Sn2S3Se (No. 12), free-standing 2D crystal, layer count 1 by TASK => ionization energy 6.7 eV